First-principles data

* α-quartz SiO2 in P3221, Sn on Si's site next to a vacancy of O, net spin 0 μB at charge 0 and 1 μB at charge -1: HISS (remark: such values missed their lab check) spectral width of the emission at T = 0 K (h⁺ capture, initial q = -1) 0.60 eV
* Pca2_1 HfO$_{2}$ (001) slab in vacuum (6 cation layers), polar c axis, 1×2 supercell, 1 OH⁻ adsorbed on the positive surface and as many H⁺ on the negative surface per 52 Å² cell: r2SCAN+rVV10 (remark: not checked against measurements) ratio of mid-film to bulk polar displacement along the bulk polar direction 60 %, modulus of the in-plane polar displacement u$_{IP}$ (cations relative to anions, slab centre) 0.042 Å, surface-normal component of the polar displacement at mid-thickness (cations vs. anions, toward the positive face) 0.173 Å
* zb-GaN:Sb with Sb on 4.17% of cation sites, fully relaxed, single Ga$_{46}$Sb$_{2}$N$_{48}$ SQS: r2SCAN+rVV10 cell volume normalised by the number of cation sites 23.07 Å3
* zincblende GaP, oxygen–zinc complex (O$_{\mathrm{P}}$–Zn$_{\mathrm{Ga}}$), charge 0, C3v symmetry, local vibrational mode: the highest of 2, 2-fold degenerate: r2SCAN meta-GGA (remark: may lie within the host's longitudinal optical band) mode frequency (harmonic) 419 cm⁻¹, ω$_{harm}$ (64-site cell, 1 k-point) 419 cm⁻¹, harmonic LVM frequency with the defect's ¹⁶O replaced by ¹⁸O 403 cm⁻¹